First-principles data

When Co6Al3Ga5 (space group Pm) is calculated with HSE06, the density of states within about 0.4 eV of the Fermi level is 0.454 states/eV per atom.

When a neutral Mo-on-V antisite (next to 4 Mo, 4 Pd and 6 V) in V3Mo2Pd (space group P4/mmm) (24-atom cell) is calculated with vdW-DF-cx, the density of states within about 0.4 eV of the Fermi level is 0.985 states/eV per atom.

When a neutral Sr interstitial in Sr3Ga3Al2 (space group P21/m) (32-atom cell) is calculated with PBEsol, the density of states within about 0.4 eV of the Fermi level is 0.382 states/eV per atom.

When a neutral N monovacancy (VN) (next to 4 Hf and 2 Zr) in Hf2ZrNbN4 (space group P4/mmm) (calculated in a cell of 32 atoms) is calculated with r2SCAN, the density of states within about 0.4 eV of the Fermi level is 0.375 states/eV per atom.

We ran PBEsol on MnAu5In (space group P4/mmm) and found that its density of states within about 0.4 eV of the Fermi level is 0.429 states/eV per atom, its spin polarisation near the Fermi level is -25.55 %, its largest spin moment on one atom is 3.997 μB and its orbital moment of the most magnetic element is -0.033 μB.

When Bi substituting for Ti in Ti6N2O (space group P-31m) (16.7% Bi) is calculated with PBEsol, the density of states within about 0.4 eV of the Fermi level is 0.529 states/eV per atom.

When vanadium substituting for Cr in HfNbCr4 (space group F-43m) (1 in every 16 substituted) is calculated with r2SCAN, the density of states within about 0.4 eV of the Fermi level is 0.611 states/eV per atom.

We ran r²SCAN+SOC on SrMgNiGa (space group R3m) and found that its density of states within about 0.4 eV of the Fermi level is 0.578 states/eV per atom.